Task: estimate the DD-PBE0 on HSE06 geometries result for the complex formed by substitutional carbon on the aluminum site and a native oxygen interstitial (C_Al–Oᵢ) in alpha-alumina (R3̄c) (charge 0, spin 1/2, about C1 symmetry, nucleus: O with 1 C at 1.20 Å, part of the defect, 1.84 Å from the atom with the most spin) (remark: this charge is never the stable one).
Answer: ¹⁷O isotropic hyperfine coupling constant -144 MHz, ¹⁷O anisotropic hfi parameter (A∥ − a)/2 -45.8 MHz, CQ(¹⁷O) 8.56 MHz and net spin within the atom's Voronoi cell 0.236 electrons

Q: What does HSE06 hybrid DFT give for the complex formed by substitutional aluminum on the hafnium site and substitutional nitrogen on the oxygen site (Al_Hf–N_O) in m-hafnium oxide (charge +1, spin 1/2, on the O site with 3 Hf at a mean 2.08 Å, about C1 symmetry, nucleus: O with 1 N at 1.37 Å and 2 Hf at 2.06 to 2.18 Å, 1.37 Å from the atom with the most spin) (remark: this charge is never the stable one)?
A: The ¹⁷O isotropic hyperfine coupling constant is -18.3 MHz, the ¹⁷O anisotropic hfi parameter (A∥ − a)/2 is -30.4 MHz, the CQ(¹⁷O) is -10.8 MHz, the nuclear quadrupole coupling asymmetry η is 0.11, the net spin within the atom's Voronoi cell is 0.166 electrons and the s-projected spin magnetization within the atom's PAW sphere is 0.003 electrons.

Q: What does r2SCAN on HSE06 geometries give for C on O's site next to Ga on Si's site in alpha-quartz SiO2 (P3221) (charge 0, spin 1/2, about C1 symmetry, nucleus: O with 1 Si at 1.60 Å and 1 Ga at 1.77 Å, 3.08 Å from the atom with the most spin) (remark: in a test radical the isotropic part was over 25% off the all-electron value)?
A: The ¹⁷O isotropic hyperfine coupling constant is -3.77 MHz and the ¹⁷O anisotropic hfi parameter (A∥ − a)/2 is -1.87 MHz.

Task: estimate the DD-PBE0 on HSE06 geometries result for a vacancy of Hf in HfZrO4 (Pc) (polar orthorhombic phase, Hf and Zr in alternate (001) planes, charge -1, spin 1/2, about C1 symmetry, nucleus: O with 1 O at 1.32 Å, 1 Hf at 2.26 Å and 1 Zr at 2.42 Å, 1.32 Å from the atom with the most spin) (remark: the state is in doubt).
Answer: ¹⁷O isotropic hyperfine coupling constant -35.2 MHz, ¹⁷O anisotropic hfi parameter (A∥ − a)/2 -59.8 MHz, CQ(¹⁷O) -14.2 MHz and net spin within the atom's Voronoi cell 0.336 electrons

Task: estimate the DD-PBE0 on HSE06 geometries result for the complex formed by a zinc-on-gallium antisite and a zinc-on-gallium antisite (Zn_Ga–Zn_Ga) in IGZO (P2/m) (Ga and Zn ordered in rows, charge -1, spin 1/2, about Cs symmetry, nucleus: O with 3 Zn at 2.00 to 2.04 Å, with the most spin).
Answer: ¹⁷O isotropic hyperfine coupling constant -52.8 MHz, ¹⁷O anisotropic hfi parameter (A∥ − a)/2 -123 MHz, CQ(¹⁷O) -13.4 MHz and net spin within the atom's Voronoi cell 0.816 electrons

Q: What does DD-PBE0 on HSE06 geometries give for substitutional copper on the gallium site (Cu_Ga) in β-gallium oxide (charge 0, spin 1, on the Ga site with 6 O at a mean 2.00 Å, about Cs symmetry, nucleus: O with 3 Ga at 1.87 to 2.07 Å and 1 Cu at 2.05 Å, 2.05 Å from the atom with the most spin, mean of 2 alike)?
A: The ¹⁷O isotropic hyperfine coupling constant is -24.5 MHz, the ¹⁷O anisotropic hfi parameter (A∥ − a)/2 is -11.0 MHz, the CQ(¹⁷O) is -2.37 MHz and the net spin within the atom's Voronoi cell is 0.119 electrons.